DFT results

Compound, Space group, Functional, Result
SrVO3, "P21/m, No. 11", HSE06, electronic permittivity 3.54; refractive index 1.88; birefringence 0.242; reflectance below the gap 0.094; electronic polarisability 8.29 Å³ per formula unit
AsSe2, "C2, No. 5", HSE06, electronic permittivity 9.17; refractive index 3.03; birefringence 0.845; reflectance below the gap 0.253; electronic polarisability 13.9 Å³ per formula unit
Mg3Si4O10(O2), "Cc, No. 9", r²SCAN and r²SCAN+rVV10, electronic permittivity 2.43; ionic permittivity 3.62; refractive index 1.56; birefringence 0.040; reflectance below the gap 0.048; electronic polarisability 17.6 Å³ per formula unit
SrZn2P2, P-3m1, r2SCAN, electronic permittivity 9.52; ionic permittivity 7.41; refractive index 3.09; birefringence 0.097; reflectance below the gap 0.261; electronic polarisability 18.1 Å³ per formula unit
Tl3NbS4, "I-43m, No. 217", r²SCAN and r²SCAN+rVV10, electronic permittivity 6.71; ionic permittivity 11.0; refractive index 2.59; birefringence 0.000; reflectance below the gap 0.196; electronic polarisability 34.9 Å³ per formula unit
LiLa2HO3, Immm, HSE06, electronic permittivity 4.66; refractive index 2.16; birefringence 0.112; reflectance below the gap 0.135; electronic polarisability 11.4 Å³ per formula unit
PdCrGeO6, "P42nm, No. 102", r²SCAN and PBEsol+U, electronic permittivity 14.5; ionic permittivity 10.8; refractive index 3.81; birefringence 0.419; reflectance below the gap 0.341; electronic polarisability 17.2 Å³ per formula unit
Ag2PdF4, "I4/mmm, No. 139", r2SCAN, electronic permittivity 3.32; ionic permittivity 3.83; refractive index 1.82; birefringence 0.047; reflectance below the gap 0.085; electronic polarisability 10.9 Å³ per formula unit
Ba2V3O8(OH), "P21/m, No. 11", r²SCAN+U and HSE06, electronic permittivity 3.66; refractive index 1.91; birefringence 0.080; reflectance below the gap 0.098; electronic polarisability 23.0 Å³ per formula unit; highest polar longitudinal frequency 3323 cm-1
CsCa(NO2)3, "R3, No. 146", r2SCAN, electronic permittivity 2.50; ionic permittivity 2.51; refractive index 1.58; birefringence 0.015; reflectance below the gap 0.051; electronic polarisability 13.4 Å³ per formula unit
KNaEuNbO5, P4/nmm, r²SCAN and HSE06, electronic permittivity 3.32; ionic permittivity 9.83; refractive index 1.82; birefringence 0.064; reflectance below the gap 0.085; electronic polarisability 13.8 Å³ per formula unit
Ca6Si2NF, "Fm-3m, No. 225", HSE06, electronic permittivity 11.6; refractive index 3.40; birefringence 0.000; reflectance below the gap 0.298; electronic polarisability 40.2 Å³ per formula unit
AgCrO3F, "C2/m, No. 12", HSE06, electronic permittivity 3.56; refractive index 1.89; birefringence 0.281; reflectance below the gap 0.094; electronic polarisability 9.69 Å³ per formula unit
BaP10, Cmc21, HSE06, electronic permittivity 8.13; refractive index 2.85; birefringence 0.426; reflectance below the gap 0.231; electronic polarisability 42.5 Å³ per formula unit
K3LiP2O7, C2221, HSE06, electronic permittivity 2.28; refractive index 1.51; birefringence 0.011; reflectance below the gap 0.041; electronic polarisability 13.4 Å³ per formula unit
double perovskite Sr2SmSbO6, -, r2SCAN, electronic permittivity 3.76; ionic permittivity 13.3; refractive index 1.94; birefringence 0.011; reflectance below the gap 0.102; electronic polarisability 16.6 Å³ per formula unit